Calculated properties

At the PBEsol ΔSCF on r2SCAN+rVV10 geometries level, an F atom (bonded to W, and to Hf of the surface) of intact adsorbed WF6 on amorphous HfO2 with 6.7 OH groups/nm² (areal coverage of 0.84 per square nanometer) (remark: its lab check passed, but had no case like this; one small patch, and a learned potential made the glass; partly dissociated, with a bond stretched by over 18%; a bond of the surface opens) shows a F 1s BE (vs. E_vac of the adsorbate-free surface, one-point calibration to experiment) of 689.31 eV.